Simulation summary

With r2SCAN+D3(BJ), we obtain for CHBr3 (P63) (at 8 GPa) (remark: doubtful) a reciprocal of the direction-averaged inverse hole effective mass of 0.786 m_e.
With DFT-HSE06, we obtain for HfPd8 (I4/mmm) (+3% uniaxial strain along [001], other dimensions held) an electronic density of states near the Fermi level (within about 0.2 eV) of 0.628 states/eV per atom, an elastic strain energy of 7.716 meV atom⁻¹ and a uniaxial tensile stress (negative in compression) of 5.291 GPa.
With GW (G0W0 from HSE06), we obtain for Xe (Im-3m) an onset energy of strong light absorption (abs. coeff. 10/μm) of 10.26 eV, a reflectance R at λ = 589 nm of 3.228 %, an index of refraction n for 589 nm light of 1.438, a k (589 nm) of 0.000, an index of refraction n for 193 nm light of 1.528 and a k (193 nm) of 0.000. In experiments on Xe (solid, Fm-3m), the refractive index is 1.49 (at 488 nm, 60 K).
With PET-OMat-S (machine-learned potential), we obtain for Y3Fe2Au (P4/mmm) a ΔHf of -0.2 eV/atom.